tetragonal Sr-Ag-Ga compound SrAgGa₃ in I4mm, No. 107; DFT-r2SCAN; out-of-plane (c-axis) ρλ product 16.32 10⁻¹⁶ Ω m²
orthorhombic Be₂Cd₃Se₂Te₃ in Imm2, No. 44, at 2 GPa; DFT-r2SCAN (remark: without LO-TO splitting); highest Γ-point phonon frequency 493 cm^-1
AgInS2 in Pmn21; DFT-r2SCAN; formation energy per atom -0.5 eV/atom
tetragonal Sr₂IrAgC (strontium iridium silver carbide) in P4/mmm, No. 123; DFT-r2SCAN; density 6.912 g/cm^3; mean nearest-neighbour distance 2.545 Å; a 5.517 Å; c-axis lattice parameter 3.846 Å; average distance from the Ag site to its 8 nearest neighbors 3.363 Å
spinel Ni₂GeO₄, at 8 GPa; r2SCAN+rVV10; magnetic moment 0.6 Bohr magnetons per atom
tetragonal BAl₄Sb₅ in I-4, No. 82; DFT-PBEsol; computed smallest valence-to-conduction band gap at the same k-point 1.459 eV
cubic Ti-Al compound TiAl₃ in Pm-3m, No. 221, at 12 GPa; HISS; computed electronic band gap 0.0 eV; vs experimental value: TiAl3 (phase not stated) at ambient pressure: band gap 0 eV (metallic, no gap)
orthorhombic Ca-La-Pd-Ag compound CaLaPdAg in Amm2, No. 38; TPSS; DOS near EF (about ±0.2 eV) 0.703 states/eV per atom; Fermi-surface average of vF 4.012 10⁵ m/s
tetragonal SbSO in I4/mmm, No. 139, under uniaxial strain of -2% in the [110] direction; PET-MAD-S 1.6 (machine-learned potential); atomic volume 17 Å³/atom
rhombohedral ordered MgS₀.₈Se₀.₂ in R3m, No. 160; MACE-MPA-0 (machine-learned potential); polycrystalline shear modulus in the Voigt-Reuss-Hill approximation 18.53 GPa; Young's modulus (Voigt–Reuss–Hill average) 49.92 GPa; elastic modulus C11 85.24 GPa; elastic modulus C12 41.75 GPa; elastic modulus C13 36.23 GPa; elastic modulus C33 90.66 GPa
monoclinic CsKPb₂O₃ (cesium potassium lead oxide) in C2, No. 5; DFT (LDA); hole effective mass (harmonic mean over directions) 0.324 m_e; energy of mixing ΔE_mix (reference states: K₂Pb₂O₃ and Cs₂Pb₂O₃, both in space group I213) 16.83 meV atom⁻¹
rhombohedral Sc₂Cd₂C (scandium cadmium carbide) in R-3m, No. 166; vdW-DF2 (remark: doubtful: it includes the strain energy of another functional's geometry); formation energy per atom -0.4 eV/atom